Q: What does transition-state theory on r2SCAN+rVV10 (no better than guessing on published processes) give for the initial uptake of tetrakis(dimethylamido)hafnium after the inhibitor benzaldehyde (100 Pa; a layer with a one-molecule gap in each cell wherever it stays) on clean Ru(0001) surface versus an a-HfO2 surface with 6.7 OH groups per nm² (under 10 Pa of precursor) (remark: this method missed its lab check on sticking probabilities; first steps on ideal surfaces, not a film's selectivity; one patch of a glass that a learned potential made; this approach missed its lab check on selectivity; uptake on Ru(0001) is rough)?
A: The base-10 logarithm of the uptake rate on Ru(0001) relative to HfO2 at 150 °C is -0.1.

Task: estimate the RPBE//r2SCAN+rVV10 result for the reaction IrCl2(PMe3)* + PMe3(g) → IrCl2(PMe3)2* at the added Ir atom (originally bonded to 3 Ir) on Ir(111) with an adatom (in-plane supercell area: 1.59 nm2) (remark: not checked against measurements; a state may be metastable).
Answer: ligand-uptake reaction energy -0.87 eV

Task: estimate the DFT (r2SCAN) result for palladium substituting for titanium (Pd_Ti) in cubic TiN (Fm-3m) (chemical potentials bounded by the elemental phases or spontaneous vacancy formation, competing compounds not considered) (remark: not checked against measurements).
Answer: heat of solution of bulk palladium at the Ti-rich limit 5.29 eV and heat of solution of bulk palladium at the N-rich limit 3.07 eV

Task: estimate the BEEF-vdW on rescaled rev-vdW-DF2 geometries result for the Ni_Ti defect 1.0 Å beneath the Si-terminated (111) surface of C54-TiSi2 (a < b < c setting) (remark: the same calculation in rev-vdW-DF2 missed its lab check on pure metals; the clean surface is partly reconstructed).
Answer: substitutional defect formation energy E_f (μ_Ni from ferromagnetic bulk Ni, μ_Ti from bulk Ti) 0.78 eV and ΔE_seg (this site minus the equivalent site at 4.7 Å depth) -1.18 eV

Q: What does r2SCAN+rVV10 give for an isolated Zn atom on unsupported graphene with a carbon divacancy (adsorption geometry, 70-atom sheet under periodic boundary conditions)?
A: The E_vac − E_F on the atom's side is 4.53 eV.

Task: estimate the r2SCAN ΔSCF on r2SCAN+rVV10 geometries result for a Hf atom (in Cl3Hf; bonded to 3 Cl, and to N and 2 O of the surface) of the adsorbed product of the step N-H* + HfCl4 → N-HfCl3* + HCl on aminated monoclinic HfO2(001), with 3.8 bridging NH2 and 3.8 bridging OH per nm² (coverage 0.95 per nm²) (remark: its lab check passed, but had no case like this; the surface is metastable, as it has a lower form; its calibration, in a metal, may not carry over; the product may have lower forms; less sure for a transition metal in a compound).
Answer: BE(Hf 4f7/2) relative to E_vac of the surface prior to adsorption (single-line experimental calibration) 20.96 eV

Task: estimate the rev-vdW-DF2 result for the overall reaction Ni(CO)4(g) + 2 SiH3N(CH3)2(g) = NiSi2(s) + 2 CH3NCH2(g) + 4 CO(g) + 4 H2(g) (remark: this method missed its lab check, putting depositions too far uphill).
Answer: reaction energy without zero-point or thermal corrections 4.38 eV, ΔG_rxn (200 °C, each gas at 1 bar) -0.51 eV, ΔG_rxn (300 °C, each gas at 1 bar) -1.39 eV and ΔG_rxn (400 °C, each gas at 1 bar) -2.27 eV

Task: estimate the HSE06-D3(BJ)//r2SCAN+rVV10 result for (1-ethyl-1,4-cyclohexadiene)(ethylbenzene)ruthenium adsorbed on a full inhibitor layer of (dimethylamino)trimethylsilane (bound by SiMe3(NMe2) + H* → SiC3H9* + C2H7N; 2.8 per nm²) on OH-terminated amorphous SiO2 (4.1 OH nm⁻²) (1.45 nm² periodic slab model) (remark: not checked against measurements; crowded by its periodic images; one patch of a glass that a learned potential made; the slab has a lower form).
Answer: molecular adsorption energy (negative if bound) -0.71 eV

Task: estimate the PBE0-D3(BJ) on r2SCAN+rVV10 geometries result for the reaction Si-O + H2 → Si-H + H-O of one molecule with one Si-O bond in B- and P-doped silica glass with B:P:Si = 3:2:14 (simulated as Si28B6P4O75) (for one representative 1.62 Å Si–O bond, attacked Si coordinated by 4 O, leaving O by 2 Si, Si–O–Si angle 143°) (remark: the glass is a bond-switching model).
Answer: calculated E_LUMO − E_HOMO at Γ for the starting cell without the molecule 7.73 eV, calculated E_g(Γ) of the cell in the reactant complex 7.80 eV and calculated cell bandgap at the Γ point after the reaction 7.76 eV

Task: estimate the HSE06 on r2SCAN+rVV10 geometries result for V_O at the 180° (100) domain wall in orthorhombic Pca2_1 Hf0.5Zr0.5O2 (with the tetragonal pattern reversed and the polar layers in register, cations ordered in planes that alternate along c, charge 0, defect at (0.25, 0.75, 0.25) of the non-polar parent's cell, 3-fold O site, one defect per 51 Å² of wall, wall moving with oxygen crossing the cation plane) (remark: not checked against measurements).
Answer: total barrier to moving the same area of domain wall with no defect present 0.106 eV

Task: estimate the ωB97X-D3(BJ) result for gaseous BMeF2 (name: difluoro(methyl)borane).
Answer: B–C interatomic distance 1.562 Å, centre-to-ligand B–F distance 1.330 Å, minimum C-B-F angle 122 degrees, θ_max(C–B–F) 123 degrees and θ(F–B–F) 116 degrees

Task: estimate the transition-state theory on ωB97M-V//r2SCAN+rVV10 result for the ligand transfer F* + BCl3 → Cl* + BFCl2, which hands Cl to the added Al atom (originally bonded to 5 F) on α-AlF3(01-12) decorated with a single added AlF3 unit (in-plane supercell area: 1.92 nm2) (remark: r2SCAN+rVV10 missed its lab check on barriers; a higher saddle may lie on the way; much of the barrier may be the way back from a partly reacted state; the barrier may be largely the molecule's release from another site).
Answer: log10 r (r in s⁻¹ per free site) from the gas phase at 1 Torr, 150 °C -1.4, log10 r (r in s⁻¹ per free site) from the gas phase at 1 Torr, 250 °C -0.9, log10 r (r in s⁻¹ per free site) from the gas phase at 1 Torr, 350 °C -0.6, log10 of the surface reaction rate constant in s⁻¹ at 150 °C, from the adsorbed state -0.9, log10 of the surface reaction rate constant in s⁻¹ at 250 °C, from the adsorbed state 1.8 and log10 of the surface reaction rate constant in s⁻¹ at 350 °C, from the adsorbed state 3.7

Task: estimate the r2SCAN ΔSCF on r2SCAN+rVV10 geometries result for a surface Si atom (bonded to 3 Si, and to O of the adsorbate; 0.4 Å below the adsorbate-free surface's top heavy atom) beside intact adsorbed SiMe3(OH) on clean Si(100)-p(2×2) surface with asymmetric dimers (coverage 0.85 × 10¹⁴ cm⁻²) (remark: its lab check passed, but had no case like this; at best metastable, as a reacted form is lower).
Answer: BE(Si 2p3/2) relative to E_vac of the surface prior to adsorption (single-line experimental calibration) 105.25 eV, ΔE_B(Si 2p3/2) relative to the substrate line 1.00 eV, initial-state contribution to the Si 2p3/2 core-level shift relative to the substrate peak 0.85 eV and final-state relaxation term in BE(Si 2p3/2) − BE(substrate Si 2p3/2) 0.15 eV

Q: What does binary-encounter-Bethe (BEB) theory on Hartree-Fock orbitals with an ωB97M-V threshold give for gaseous SeO(OH)2 (name: dihydroxooxoselenium) (remark: not checked against measurements)?
A: The total ionization cross section at an incident electron energy of 100 eV is 7.70 Å², the total ionization cross section at an incident electron energy of 200 eV is 6.59 Å², the total ionization cross section at an incident electron energy of 500 eV is 4.10 Å² and the total ionization cross section at an incident electron energy of 1000 eV is 2.55 Å².

Q: What does r2SCAN+rVV10 give for TiF4 adsorbed on monolayer MoS2 (freestanding) (molecularly adsorbed at 0.72 per nm²) (remark: not checked against measurements)?
A: The E_ads (negative for stable adsorption) is -0.34 eV.

Task: estimate the rev-vdW-DF2 result for Al single atom on pristine 1H-phase NbS2 monolayer, free-standing (remark: the same calculation in r2SCAN+rVV10 missed its lab check).
Answer: −ΔE_ads at the most stable site, relative to the free atom 3.83 eV, energy of the transition state for crossing the sheet, with the free atom as zero -0.90 eV, ΔE at the most stable site vs. bulk Al -0.48 eV and energy change on moving one Al atom from the bulk to the transition state for crossing the sheet 2.44 eV

Q: What does r2SCAN+rVV10 give for the reaction Ge2H6(g) → GeH3* + GeH3* (dissociative adsorption) at the two atoms of one dimer (bare Si and bare Si) on Si(001)-2×1 with H background coverage around the reaction site and one Sn surface atom at the nearest like site not bonded to that site (2.36 nm² simulation cell) (remark: not checked against measurements)?
A: The pre-reaction adsorption energy, negative when bound is -0.51 eV and the reaction energy relative to the separated reactants is -2.67 eV.

Task: estimate the DFT (PBEsol) result for the band of the Ge-O stretch of O bonded to Ge and Si (mixed with the Si-O stretch of O bonded to Ge and Si; one mode per cell) at the reacting site after the step O-H* + SiMe3(NMe2) → O-SiMe3* + HNMe2 on (OH + H)/Ge(100)-(2×1) with one pair on every dimer and all pairs oriented alike along the row (slab model with a cell area of 1.3 nm²) (remark: the product may have lower forms).
Answer: bond length averaged over the stretching bonds 1.804 Å

Q: What does PBE0-D3(BJ)//ωB97X-D3(BJ) give for the reactant complex of the gas-phase reaction Al(CH3CH(CH3)O)(CH3)2 + Si(OH)2(OSiH3)2 → Al(OSi(OH)(OSiH3)2)(CH3CH(CH3)O)(CH3) + CH4 (singlet; second reactant: a molecular model of a geminal silanol; surface modeled: silica) (remark: not checked against measurements)?
A: The 298 K enthalpy referenced to the isolated reactants is -104.1 kJ/mol.

Task: estimate the DD-PBE0 result for substitutional N at the O site in a-InGaZnO with In:Ga:Zn = 2:2:1 (mean over sites, Fermi level at the conduction band minimum, against ½N2 and ½O2) (remark: a learned potential made the glass; not checked against measurements, and a related check on crystals missed).
Answer: defect formation energy E^f[X^q] for q = +1 6.07 eV and defect formation energy E^f[X^q] for q = -1 3.53 eV

Q: What does ωB97M-V//ωB97X-D3(BJ) give for the gas-phase dissociation Ru(CO)2(PF3)⁻ → Ru(CO)2⁻ + PF3 (remark: not checked against measurements)?
A: The dissociation energy D_0 is 2.26 eV.

Task: estimate the hybrid DFT (HSE06) result for a-In-Ga-O (In:Ga = 3:1) containing an F_i defect (fluoride site at q = -1, bond lengths F–In 2.13 and 2.22 Å, F–Ga 2.33 Å, E_F at the CBM, relative to ½F2) (remark: a learned potential made the glass; not checked against measurements; one site in one model).
Answer: defect formation energy E^f[X^q] for q = -1 -2.74 eV

Q: What does ωB97X-D3(BJ) give for gaseous SiH3(SH)⁻ (doublet, anion of: (sulfanyl)silane) (remark: the ion is at best metastable)?
A: The θ_max(H–Si–S) is 159 degrees.

Q: What does ωB97M-V//ωB97X-D3(BJ) give for the gas-phase dissociation GeH2(C2H4)⁻ (rearranged) → GeH2⁻ + C2H4 (remark: not checked against measurements)?
A: The dissociation energy D_0 is 0.07 eV.